Calculated properties

Task: estimate the HSE06-D3(BJ)//r²SCAN+rVV10 result for the reaction Ga(hfac)* + Hhfac(g) → Ga(hfac)2* + H* (on O) at a top Ga atom (originally bonded to 3 O) on β-Ga₂O₃ (010), clean surface (1.37 nm² surface cell) (remark: not checked against measurements; a state may be metastable; crowded by its periodic images; the surface is metastable, as it has a lower form).
Answer: reaction energy of the ligand's uptake -2.13 eV

Q: What does RPBE on r²SCAN geometries give for an extra K atom in amorphous Ru50Ti50 (relaxed from the largest voids, mean over sites) (remark: not checked against measurements; a learned potential made the glass; the glass settled further at some sites)?
A: The solution energy (against bulk K) is 4.27 eV and the solution energy at the easiest hop's saddle (against bulk K) is 5.21 eV.

Q: What does optB88-vdW on rev-vdW-DF2 geometries give for an ordered monolayer of the thiol C12H26S (R-SH → RS* + H*, R = dodecyl, H* on a surface anion) on bare hexagonal La2O3(0001) (2.99 molecules per nm², 2 per cell) (remark: this kind of calculation missed its lab check; such changes were mostly too negative; includes a rearrangement of the surface)?
A: The change in work function on coating (the step in the vacuum level, with no band bending) is -0.10 eV.

Task: estimate the r²SCAN result for Mo occupying Cu sites at the (211) twin boundary of θ-CuAl₂ (solute coverage of one atom per 0.74 nm²) (remark: not checked against measurements; may depend strongly on the coverage).
Answer: Rice-Wang change in the work of separation per solute atom (negative if embrittling) (solute left where the cleavage finds it) 0.12 eV, change in the work of separation per area (solute left where the cleavage finds it) 0.03 J/m² and free-surface segregation energy from a substitutional site in bulk CuAl2 (negative if bound) (solute left where the cleavage finds it) -0.67 eV

Task: estimate the PBE0-D3(BJ)//ωB97X-D3(BJ) (ωB97X-V for some structures) result for the protonolysis reaction WCl₆(g) + CH₃CH₂OH(g) → W(CH₃CH₂O)Cl₅(g) + HCl(g) (remark: the same calculation in ωB97M-V missed its lab check on activation energies; part of the path wasn't followed, so the barrier may be higher).
Answer: activation enthalpy at 298 K (from separated reactants, singlet path) 62.4 kJ/mol

Task: estimate the PBEsol ΔSCF on HSE06 geometries result for a Si atom (bonded to 3 N at 1.82 to 1.93 Å; 5.5 Å from the defect's centre; 2.1 Å into the amorphous Si3N4 from the interface) at a Si dangling bond (backed by three N) with Al in place of the Si (charge -3; spin moment 1 μB; 2.1 Å into the amorphous Si3N4 from the interface) in a stack of SiO₂ on the Si₃N₄ substrate (remark: atoms' shifts narrowly missed their lab check; one small model of the interface; the frozen core made Si's shifts 12% too large in test molecules).
Answer: initial-state part of the Si 2p shift (relative to the same atom without the defect) -3.56 eV and final-state (screening) part of the Si 2p shift (relative to the same atom without the defect) -0.11 eV

Q: What does ωB97M-V/SMD//B3LYP-D4 with no outer waters give for aqueous [TiO(C5H7O2)2(H2O)] (distorted octahedral, singlet, ligand bound by 4 carbonyl O; ligand, in any protonation state: acetylacetonate)?
A: The Wiberg bond order from Ti to the ligand's carbonyl O is 0.47, the Wiberg bond order from Ti to oxo is 1.91 and the Wiberg bond order from Ti to water is 0.08.

Task: estimate the G0W0@ωB97X-D3(BJ)//ωB97X-D3(BJ) result for gaseous PdCpF (name: (cyclopentadienyl)fluoropalladium) (remark: not checked against measurements; a ground state's spin is unsure).
Answer: binding energy of occupied level 7 (counted from the highest, with levels of like energy grouped) 11.0 eV, binding energy of occupied level 8 (counted from the highest, with levels of like energy grouped) 11.5 eV, binding energy of occupied level 9 (counted from the highest, with levels of like energy grouped) 11.8 eV, binding energy of occupied level 10 (counted from the highest, with levels of like energy grouped) 12.7 eV, binding energy of occupied level 11 (counted from the highest, with levels of like energy grouped) 12.7 eV and binding energy of occupied level 12 (counted from the highest, with levels of like energy grouped) 13.0 eV

Task: estimate the rev-vdW-DF2 result for the reaction Al(N(CH3)2)2(Me-amd)* → Al(N(CH3)2)(Me-amd)* + N(CH3)2* on Al-terminated Ni2Al3(10-11) (Me-amd: N,N'-dimethylacetamidinate) (remark: this method puts whole depositions too far uphill).
Answer: reaction energy (each species adsorbed separately) -0.36 eV

Q: What does r²SCAN give for a Zn atom (bonded to 4 O; 3.55 Å from the defect) at an O vacancy with one H 2.8 Å away (charge -1; as H on metal; the missing O was bonded to 2 Ga and 1 Zn; the metals nearest to the vacant site are Ga at 1.5 Å, Ga at 1.5 Å, Zn at 2.6 Å, Ga at 3.5 Å and Zn at 3.5 Å) in amorphous Ga-Zn oxide (Ga:Zn = 2:1) (remark: such values missed their lab check; a learned potential made the glass; metals trap two of the electrons)?
A: The quadrupole coupling C_Q of ⁶⁷Zn is 7.5 MHz and the field-gradient asymmetry η is 0.68.

Q: What does r²SCAN give for the polar Pca2₁ phase of Hf₀.₇₅Zr₀.₂₅O₂ with 6.25 cat.% Ba and compensating vacancies on 3.12% of O sites (0 GPa, Hf₂₃Zr₇Ba₂O₆₂ quasirandom supercell, single configuration, single domain, 1-axis on the long axis, 3-axis on the polarization vector as defined from cubic fluorite) (remark: not checked against measurements)?
A: The elastic constant C44 is 88 GPa, the elastic constant C55 is 76 GPa and the elastic constant C66 is 103 GPa.

Q: What does r²SCAN give for GaN (P63mc) with Hf on 2.78% of the Ga sites (1.2×10²¹ cm⁻³) (periodic array of neutral dopants, at the undoped r2SCAN lattice, no spin-orbit coupling) (remark: not checked against measurements)?
A: The shift of the valence band edge on doping (aligned at the host's cores) is -0.073 eV, the spectral weight kept by the valence band edge is 92 %, the share of the valence band edge on Hf is 0.4 %, the shift of the conduction band edge on doping (aligned at the host's cores) is -0.019 eV, the spectral weight kept by the conduction band edge is 99 % and the share of the conduction band edge on Hf is 0.7 %.

Task: estimate the r²SCAN result for Sb-doped diamond (Fd-3m) with [Sb] = 1.4×10²¹ cm⁻³ (0.781 at.% on C sites) (periodic dopants in the neutral charge state, lattice vectors of the r2SCAN-relaxed undoped host, spin-orbit effects omitted) (remark: the same calculation in HSE06 missed its lab check).
Answer: Fermi level above the valence band edge 4.408 eV, optical effective mass of the electrons 0.423 m_e and unscreened plasma energy 2.13 eV

Q: What does ωB97X-D3(BJ) give for the gas-phase abstraction Ir(CH3NC(CH3)NCH3)(CO)₂ + NH₂ → Ir(CH₃NC(CH₃)NCH₂)(CO)₂ + NH₃ (Me-amd: N,N'-dimethylacetamidinate)?
A: The activation entropy at 298 K and 1 bar (from separated reactants, doublet path) is -181.4 J/(mol K) and the zero-point contribution to the activation enthalpy (from separated reactants, doublet path) is 8.9 kJ/mol.

Task: estimate the r²SCAN+rVV10 result for polar orthorhombic Hf₀.₅Zr₀.₅O₂ (No. 29) with 3.12% of the anions replaced by N and 1.56% of the O sites vacant to balance charge ((111) layer biaxially strained by -2%, one Hf₁₆Zr₁₆O₆₁N₂ quasirandom cell, no configurational averaging).
Answer: mean Bader charge of Hf 2.71 e, mean Bader charge of Zr 2.67 e, mean Bader charge of O -1.35 e and mean Bader charge of N -1.71 e

Q: What does transition-state theory on HSE06-D3(BJ)//r²SCAN+rVV10 with a CCSD(T) cluster correction give for the reaction O-Sn(NMe2)3* + H2S → O-Sn(NMe2)2(SH)* + HNMe2 (co-reactant's ligand exchange; following O-H* + Sn(NMe2)4 → O-Sn(NMe2)3* + HNMe2; the grafted Sn is bonded to one O of the surface) on α-cristobalite SiO2(101) with 4.9 single silanols per nm² (1.63 nm² cell) (remark: r2SCAN+rVV10 missed its lab check on barriers; this method's largest rise lies between other states)?
A: The log10 of the rate constant of crossing the barrier in s⁻¹ (from an intermediate, 100 °C) is 9.5, the log10 of the rate constant of crossing the barrier in s⁻¹ (from an intermediate, 200 °C) is 10.1, the log10 of the rate constant of crossing the barrier in s⁻¹ (from an intermediate, 300 °C) is 10.5 and the log10 of the rate constant of crossing the barrier in s⁻¹ (from an intermediate, 400 °C) is 10.8.